Crystal; Case; Method; Remark; Result
Al in place of Ti in the a-Al₂O₃ stack between TiN(001) electrodes; electrode surface layer at interface 1, local coordination 5×N + 1×O, areal concentration 8.6×10¹³ cm⁻²; DFT (PBEsol); "one site in one model; not checked against measurements"; E_f at the electrode Fermi level, relative to fcc Al and hcp Ti 1.57 eV
interstitial N in a stack of orthorhombic Hf0.5Zr0.5O2 between TiN(111) electrodes; 1.4 Å from the electrode's outer plane at interface 1, 6.3×10¹³ per cm²; hybrid DFT (HSE06); "one site in one model; run without spin; not checked against measurements"; E_f(EF,electrode) relative to molecular N₂ -3.72 eV
F on O's site in a stack of amorphous HfO2 and amorphous SiO2 between TiN(001) electrodes with 1.7 more O per nm²; 11.0 Å from the electrode's outer plane at interface 1 (with the amorphous HfO2) and 1.2 Å from the boundary between the oxides, in the amorphous HfO2, at a site bonded to 3 Hf, 8.6×10¹³ per cm²; DFT (r2SCAN); "one site in one model; includes a wider rearrangement of the stack; a lone defect's would differ; not checked against measurements"; E_f(EF,electrode) relative to molecular F₂ and molecular O₂ 0.96 eV
V_O in a TaN(001)/a-HfO₂/TaN(001) stack; interface 2, a-HfO₂ side, 3.7 Å from the electrode's surface plane, site bonded to 3 Hf, 8.0×10¹³ /cm²; DFT (r2SCAN); "one site in one model; not checked against measurements"; "E_f(EF,electrode) relative to molecular O₂ 6.29 eV; energy change on transferring O from this site to an interstitial site within the gate metal (negative if favorable) 5.26 eV; energy change on transferring O from this site to a pre-existing N vacancy in the gate metal (negative if favorable) 4.37 eV; O transfer energy from this site to the nearer interface (negative = favourable) 2.08 eV"
Al on Hf's site in a stack of monoclinic HfO₂(010) between W(110) electrodes; site in the monoclinic-phase HfO₂ film with 7 O bonds, 10.5 Å from the electrode's outermost plane at interface 1, 9.4×10¹³ cm⁻²; DFT (r2SCAN); "one site in one model; not checked against measurements"; E_f at the electrode Fermi level, relative to fcc Al and hcp Hf 2.21 eV
extra H atom at an interstitial site in an amorphous HfO₂ stack between TiN(001) electrodes, O-enriched by 5.2 per nm²; 2.4 Å from the outermost atomic plane of the electrode at interface 1, 8.6×10¹³ cm⁻²; DFT (PBEsol); "one site in one model; not checked against measurements"; E_f(EF,electrode) relative to molecular H₂ -0.64 eV
V_O defect in the TiN(001)–m-ZrO₂(010)–TiN(001) sandwich; site in the monoclinic-phase ZrO₂ film with 3 Zr bonds, 9.9 Å from the electrode's outermost plane at interface 2, 9.2×10¹³ cm⁻²; DFT (r2SCAN); "one site in one model; not checked against measurements"; "E_f(EF,electrode) relative to molecular O₂ 6.49 eV; energy change on transferring O from this site to a pre-existing N vacancy in the gate metal (negative if favorable) 1.92 eV; O transfer energy from this site to the nearer interface (negative = favourable) 0.86 eV"
interstitial O in a metal/insulator/metal stack of amorphous SiO₂ between Mo(110) electrodes, with 1.8 more O per nm²; 1.2 Å from the outermost atomic plane of the electrode at interface 1, 8.9×10¹³ cm⁻²; LAK; "one site in one model; not checked against measurements"; E_f(EF,electrode) relative to molecular O₂ -4.07 eV
oxygen vacancy in Ru(0001)/amorphous HfO₂/Ru(0001) capacitor stack; interface 1, a-HfO₂ side, 5.5 Å from the electrode's surface plane, site bonded to 3 Hf, 10.5×10¹³ /cm²; LAK; "one site in one model; the defect moves or rebonds away from this site; includes another atom's leaving its site; includes a wider rearrangement of the stack; a lone defect's would differ; far spins add noise; not checked against measurements"; "E_f(EF,electrode) relative to molecular O₂ 3.79 eV; energy change on transferring O from this site to an interstitial site within the gate metal (negative if favorable) 4.89 eV; O transfer energy from this site to the nearer interface (negative = favourable) 0.33 eV"
vacancy on an O site in a stack of (010)-oriented monoclinic HfO₂ between Mo(110) electrodes, enriched by 5.6 O atoms per square nanometre; site in the monoclinic-phase HfO₂ film with 3 Hf bonds, 7.3 Å from the electrode's outermost plane at interface 1, 9.4×10¹³ cm⁻²; DFT (r2SCAN); "one site in one model; not checked against measurements"; "E_f(EF,electrode) relative to molecular O₂ 6.77 eV; energy change on transferring O from this site to an interstitial site within the gate metal (negative if favorable) 5.91 eV; O transfer energy from this site to the nearer interface (negative = favourable) 2.87 eV"
C vacancy in a stack of monoclinic HfO2(001) between TaC(001) electrodes; depth in electrode 4.4 Å (from interface 1), coordination 6 Ta, sheet density 7.5×10¹³ cm⁻²; DFT (PBEsol); "one site in one model; not checked against measurements"; formation energy at the electrode's Fermi level (against graphite) 0.11 eV
substitutional H at the O site in an amorphous Al₂O₃ stack between Mo(110) electrodes with 6.2 extra O/nm²; d = 1.0 Å from the electrode's outermost plane, interface 1, 1 Al + 3 Mo coordination, 8.9×10¹³ cm^-2; DFT (PBEsol); "one site in one model; not checked against measurements"; E_f(EF,electrode) relative to molecular H₂ and molecular O₂ 3.24 eV
H_i in a stack of amorphous Al₂O₃ between W(110) electrodes at 6.2 excess O per square nanometre; 1.2 Å from the outermost atomic plane of the electrode at interface 1, 8.8×10¹³ cm⁻²; DFT (PBEsol); "one site in one model; not checked against measurements"; E_f(EF,electrode) relative to molecular H₂ -0.68 eV
C substituting for O in a stack of amorphous SiO₂ sandwiched between TaN(001) electrodes, with 4.0 nm⁻² of excess O; d = 2.3 Å from the electrode's outermost plane, interface 1, 1 Si + 1 Ta coordination, 8.0×10¹³ cm^-2; LAK; "one site in one model; not checked against measurements"; formation energy E_form at the metal electrode's Fermi level (chemical potentials from graphite and the O₂ molecule) 6.17 eV
V_O in TiN(001)/a-SiO₂/TiN(001) with 1.7×10¹⁴ cm⁻² extra O; interface 2, a-SiO₂ side, 3.8 Å from the electrode's surface plane, site bonded to 2 Si, 8.6×10¹³ /cm²; hybrid DFT (HSE06); "one site in one model; not checked against measurements"; "E_f(EF,electrode) relative to molecular O₂ 4.83 eV; scavenging energy of this site's O into the electrode onto an inner N site, the displaced N moving towards or into the interface (negative if favorable) 3.26 eV; energy change on transferring O from this site to a pre-existing N vacancy in the gate metal (negative if favorable) 0.68 eV; O transfer energy from this site to the nearer interface (negative = favourable) 0.59 eV"
F in place of O in the a-HfO₂ stack between Ti₃AlC(001) electrodes; interface 1, a-HfO₂ side, 8.6 Å from the electrode's surface plane, site bonded to 3 Hf, 7.2×10¹³ /cm²; hybrid DFT (HSE06); "one site in one model; includes a wider rearrangement of the stack; run without spin; not checked against measurements"; E_f(EF,electrode) relative to molecular F₂ and molecular O₂ 0.38 eV
H on O's site in a stack of monoclinic HfO₂(010) between Pt(111) electrodes; d = 1.7 Å from the electrode's outermost plane, interface 1, 2 Hf + 1 Pt coordination, 9.4×10¹³ cm^-2; DFT (r2SCAN); "one site in one model; not checked against measurements"; E_f(EF,electrode) relative to molecular H₂ and molecular O₂ 2.28 eV
F on O's site in a stack of orthorhombic Hf0.5Zr0.5O2 between W(001) electrodes with 6.0 more O per nm²; d = 2.4 Å from the electrode's outermost plane, interface 1, 1 W + 2 Zr coordination, 7.5×10¹³ cm^-2; hybrid DFT (HSE06); "one site in one model; not checked against measurements"; E_f(EF,electrode) relative to molecular F₂ and molecular O₂ -0.38 eV